DFT results

Within HSE06, the Ta$_{Hf}$–Mg$_{Hf}$ center in ordered Hf$_{0.5}$Zr$_{0.5}$O$_2$ (Pc, no. 7) (polar orthorhombic phase, Hf and Zr in alternate (001) planes, charge 0, spin 1/2, about C1 symmetry, nucleus: Ta with 7 O at 1.87 to 2.26 Å, part of the defect, 3.76 Å from the atom with the most spin) (remark: transition-metal guests' couplings missed their lab check; the PAW potential made test molecules' isotropic parts too large; the isotropic part lacks core polarization; in a test radical the isotropic part was over 25% off the all-electron value) is found to have a principal ¹⁸¹Ta hyperfine value (smallest in size) of -2.34 MHz, a principal ¹⁸¹Ta hyperfine value (middle in size) of -2.66 MHz and a principal ¹⁸¹Ta hyperfine value (largest in size) of -3.28 MHz.

a slab model of the monoclinic HfO$_2$ (001) surface (P21/c, free-standing, 6 cation layers) (2 × 1 lateral supercell, no passivation, Ca_Hf ×1 and V_O ×1 per 53 Å² cell, dopants in the outermost cation plane) was studied in one-shot HSE06 on r2SCAN+rVV10 orbitals and geometries (remark: the same calculation in r2SCAN+rVV10 missed its lab check), where its segregation energy from the film's middle (negative if favorable) equals -2.432 eV per Ca.

[ZnBr$_2$(H$_2$O)$_2$](aq) (singlet tetrahedral complex) was studied in B3LYP-D4/C-PCM with no outer waters, where its highest harmonic wavenumber equals 3807 cm-1.

An ordered monolayer of the alkyne C14H26 (R-C≡CH → RCC* + ½ H2, R = dodecyl) on pristine (111) facet of Au (coverage 5.49 molecules nm⁻², 2 per surface cell) was studied in rev-vdW-DF2 (remark: this kind of calculation missed its lab check; without the herringbone reconstruction), where its monolayer thickness (from the uncoated surface's top atom to the molecules', not counting H) equals 17.0 Å.

the reaction Co(iPr-amd)* + H* → Co* + HiPr-amd* on Co/Si-terminated CoSi2(110) (HiPr-amd: N,N'-diisopropylacetamidine, iPr-amd: N,N'-diisopropylacetamidinate) was studied in rev-vdW-DF2 (remark: this method puts whole depositions too far uphill), where its reaction energy (each species adsorbed separately) equals -0.23 eV.

Within r²SCAN, antipolar Pbca-HfO$_2$ with 6.25% of the host cations replaced by indium and 1.56% of the oxygen sites left vacant to compensate (ε$_{xx}$ = ε$_{yy}$ = 0% referred to the polar phase's (111) plane, this phase's own lowest-energy orientation, one SQS realization, Hf$_{30}$In$_2$O$_{63}$) (remark: not checked against measurements) is found to have an energy relative to the polar Pca21 film of -11.9 meV per formula unit.

Cd$_{Mg}$ in B1 magnesium oxide (M$_{tot}$ = 1 μ_B at q = +1, M$_{tot}$ = 0 μ_B at q = 0) was studied in r²SCAN (remark: one charge would lose its carrier to a band), where its mass-weighted displacement ΔQ between the charge states (+1/0) equals 0.70 amu^½ Å and its largest displacement of an atom between the charge states (+1/0) equals 0.07 Å.

As$_{O}$ in corundum (alumina) (charge state q = 0, spin S = 1/2, defect density 1×10²⁰ cm⁻³) was studied in r2SCAN + T-matrix and Boltzmann transport (remark: this method missed its lab check; leaves out scattering by the defect's spin or reorientation), where its mean phonon-defect scattering rate (2 THz) equals 2.9 ns⁻¹, its mean phonon-defect scattering rate (3 THz) equals 47 ns⁻¹, its mean phonon-defect scattering rate (4 THz) equals 150 ns⁻¹, its mean phonon-defect scattering rate (6 THz) equals 260 ns⁻¹, its mean phonon-defect scattering rate (8 THz) equals 200 ns⁻¹ and its mean phonon-defect scattering rate (12 THz) equals 210 ns⁻¹.